Computed values

Crystal & Case & Method & Remark & Result \\
\hline
tetragonal rutile SnO₂ & tin-site boron & r2SCAN with HSE06 band edges & the host's gap may be too narrow; the carriers probably lie mostly on the host's atoms; this method missed its lab check & (+2/+3) CTL above the VBM 0.42 eV; (+2/+3) CTL below the CBM 2.44 eV \\
oxygen vacancy in amorphous In–Ga–Zn–O (In:Ga:Zn = 2:1:3) & number of atoms: 162, sample index: 3 & r2SCAN + transition-state theory & a learned potential made the glass; not checked against measurements; a lower path may be missing & activation energy for defect diffusion (charge +2, 100–400 °C) 1.32 eV; log10 of the diffusion pre-exponential factor D0 in cm²/s, charge state +2, 100 to 400 °C -1.0 \\